{"formula": "Co_3/θ-TaN(0001):NH (1 ML, on the next N sites)", "case": "most favorable stacked or standing-up configuration", "xc": "GGA-PBEsol", "remark": "an idealized termination", "shortest Co-Co distance within the cluster [Å]": 2.19, "shortest distance to a surface N atom [Å]": 1.90, "net Bader charge on the cluster [e]": 0.76, "net Hirshfeld spin moment on the cluster [μB]": 5.5, "adhesion energy against the free cluster frozen in this shape (positive if bound) [eV]": 4.98}
{"formula": "5-atom Co cluster on single-layer hexagonal BN", "case": "most favorable stacked or standing-up configuration", "xc": "r2SCAN+rVV10", "shortest Co-Co distance within the cluster [Å]": 2.27, "shortest distance to a surface N atom [Å]": 2.03, "net Bader charge on the cluster [e]": 0.46, "net Hirshfeld spin moment on the cluster [μB]": 9.1, "adhesion energy against the free cluster frozen in this shape (positive if bound) [eV]": 1.26}
{"formula": "a 4-atom Co cluster on bare TiC(100)", "case": "lowest flat-lying form", "xc": "r2SCAN+rVV10", "shortest Co-Co distance within the cluster [Å]": 2.20, "shortest distance to a surface C atom [Å]": 1.84, "net Bader charge on the cluster [e]": 0.45, "net Hirshfeld spin moment on the cluster [μB]": 7.6, "adhesion energy against the free cluster frozen in this shape (positive if bound) [eV]": 8.52}
{"formula": "6-atom Co cluster on TiN(111) terminated by a complete O layer at the positions of the next N layer", "case": "lowest-energy flat-lying configuration", "xc": "r2SCAN+rVV10", "remark": "an idealized termination", "shortest Co-Co distance within the cluster [Å]": 2.23, "shortest distance to a surface O atom [Å]": 1.92, "net Bader charge on the cluster [e]": 2.32, "net Hirshfeld spin moment on the cluster [μB]": 14.2, "adhesion energy against the free cluster frozen in this shape (positive if bound) [eV]": 6.15}
{"formula": "2-atom Co nucleus on an Ag(111) substrate", "case": "lowest-energy flat-lying configuration", "xc": "r2SCAN+rVV10", "shortest Co-Co distance within the cluster [Å]": 2.36, "shortest distance to a surface Ag atom [Å]": 2.55, "net Bader charge on the cluster [e]": 0.31, "net Hirshfeld spin moment on the cluster [μB]": 4.2, "adhesion energy against the free cluster frozen in this shape (positive if bound) [eV]": 3.74}
{"formula": "2-atom Co nucleus on a Ti(0001) substrate", "case": "lowest-energy flat-lying configuration", "xc": "GGA-PBEsol", "remark": "includes a change of the slab's own moment; the program warned about an electronic state; the slab's magnetism may be an artefact; its magnetic state differs between methods", "shortest Co-Co distance within the cluster [Å]": 2.57, "shortest distance to a surface Ti atom [Å]": 2.17, "net Hirshfeld spin moment on the cluster [μB]": 0.0, "adhesion energy against the free cluster frozen in this shape (positive if bound) [eV]": 9.58}